According to mBEEF, LaFeSi3 (No. 107) has a theoretical band gap of 0.00 eV.
At the DFT (PBEsol) level, SrCaAuAg (Amm2) shows an E_form of -0.52 eV atom⁻¹.